compound, space group, system, functional, spacing of the Ir-Ir neighbours stretched most by the load at 0% strain in tension [Å], spacing of the Ir-Ir neighbours stretched most by the load at 1% strain in tension [Å], spacing of the Ir-Ir neighbours stretched most by the load at 2.5% strain in tension [Å], spacing of the Ir-Ir neighbours stretched most by the load at 5% strain in tension [Å], spacing of the Ir-Ir neighbours stretched most by the load at 7.5% strain in tension [Å]
Ir, Fm-3m, "relaxed [111] tensile loading at a fixed hydrostatic pressure of 4 GPa, with the pressurized crystal as the stress and strain reference", r²SCAN, 2.708, 2.725, 2.750, 2.792, 2.835